First-principles data

cleavage of the Si–Cl bond in Si(SiH3)3–Cl (a cluster model of halogen-etched silicon) by HF in aqueous solution, 1 M etchant, no further explicit water, direct path not via an adduct
functional: ωB97M-V/SMD//B3LYP-D4
remark: this method missed its lab check
maximum Gibbs energy rise from the reactants or any minimum to a later transition state at 25 °C: 152.4 kJ/mol
log10(k_Eyring/s⁻¹) per bond at 25 °C with 1 mol/L etchant: -13.9
Eyring log(k2/M⁻¹ s⁻¹) per bond at 25 °C and infinite dilution: -13.9

aqueous-phase oxidation of Si(GeH3)(OH)2-GeH3 (a cluster representing SiGe) at the Si-Ge bond by the HO2⁻ ion, oxidation via a stepwise pathway, no additional explicit solvent water, etchant at 1 M
functional: LC-ωPBE-D3(BJ)/SMD//B3LYP-D4
remark: this method missed its lab check; with so few waters the barrier may be far off; ωB97M-V's barriers for Ge and SiGe are far above those from measured etch rates
maximum Gibbs energy rise from the reactants or any minimum to a later transition state at 25 °C: 36.2 kJ/mol
log10(k_Eyring/s⁻¹) per bond at 25 °C with 1 mol/L etchant: 6.4

the aqueous cleavage of the Ga-O bond of Ga(OH)2(H2O)-OIn(OH)2(H2O) (a cluster model of an oxide of In, Ga, Zn or Sn, such as IGZO or ITO) by F⁻, 3 further explicit waters, etchant at 1 mol/L, a path on which the metal first binds the new group
functional: ωB97M-V/SMD//B3LYP-D4
remark: this method missed its lab check; the metal has fewer neighbors than in many solids, so may react far more easily than its film; the metal may hold too few waters; ωB97M-V's barriers on metals are below measured ones; forms with a further bridge, which can be much lower, were left out
maximum Gibbs energy rise from the reactants or any minimum to a later transition state at 25 °C: 26.1 kJ/mol

the aqueous cleavage of the Si-O bond of Si(OH)3-OB(OH)2 (a cluster model of borosilicate glass) by HF with H3PO4, 3 further explicit waters, etchant at 1 mol/L, its parts already together, associative path
functional: PBE0-D3(BJ)/SMD//B3LYP-D4
remark: this method missed its lab check
maximum Gibbs energy rise from the reactants or any minimum to a later transition state at 25 °C: 63.7 kJ/mol
decadic logarithm of the Eyring–Polanyi rate per bond in s⁻¹ at 25 °C with the pre-formed etchant complex at 1 mol dm⁻³: 1.6